| Compound | Space group | Functional | Result |
|---|---|---|---|
| Fe$_{6}$GaGe | P4/mmm, No. 123 | r²SCAN | rigidity modulus 40 GPa; tensile modulus 111 GPa |
| V3O5 | P21/c | r2SCAN+U fit to orders, Monte Carlo | Curie temperature from exchange parameters fitted to energies of magnetic configurations 159 K |